Calculated properties

Compound  Symmetry  Case  Method  Remark  ΔE_sub [eV]
V3Mo4  R-3, no. 148  Hf at the Mo position (next to 2 Mo and 6 V), substituted fraction x = 1/16  OFR2  doubtful: it includes the strain energy of another functional's geometry  0.72